Calculated properties

Q: What does PBEsol give for the band of the twist of CH2 bonded to C and Si (mixed with the rock of CH3 bonded to C; one mode per cell) at the reacting site before the step O-H* + O-Si(nPr)Cl2* → (O)2Si(nPr)Cl* + HCl (earlier: Si(nPr)Cl3 binds at O-H and loses Cl as HCl) on amorphous SiO2 with 4.1 OH per nm² (1.5 nm² cell) (remark: such values missed their lab check in r2SCAN+rVV10; one small patch, and a learned potential made the glass)?
A: The vibrational frequency in the harmonic approximation is 971 cm^-1.